Simulation summary

r2SCAN+D3(BJ) gives Hg2ZnTe3 [I4/mmm] a formation energy of -0.11 eV/atom.